HISS predicts that rock-salt InTe (-3% uniaxial strain along [111]) (remark: without LO-TO splitting) has a highest Γ-point phonon frequency of 81 cm^-1.

PBEsol gives LaSF (No. 187) (remark: without LO-TO splitting) a highest Γ-point phonon frequency of 345 cm^-1.

SevenNet-0+D3(BJ) (machine-learned potential) predicts that WSTe (No. 160) (-1% biaxial strain in the (0001) plane) (remark: without LO-TO splitting) has a highest Γ-point phonon frequency of 361 cm^-1.

r²SCAN gives RbRaF6 (No. 200) (+2% uniaxial strain along [001]) (remark: without LO-TO splitting) a highest Γ-point phonon frequency of 322 cm^-1.

MACE-MPA-0 (machine-learned potential) predicts that Ta4GeSi7 (No. 99) (remark: without LO-TO splitting) has a highest Γ-point phonon frequency of 336 cm^-1.

PBEsol gives CaPtBN (P4/nmm) (remark: without LO-TO splitting) a highest Γ-point phonon frequency of 1289 cm^-1.

PBEsol predicts that GeSn4C (No. 8) (at 1.5 GPa) (remark: without LO-TO splitting) has a highest Γ-point phonon frequency of 605 cm^-1.

PBEsol predicts that HfPb2 (No. 129) (on the lattice of HfSb2) (remark: without LO-TO splitting) has a highest Γ-point phonon frequency of 163 cm^-1.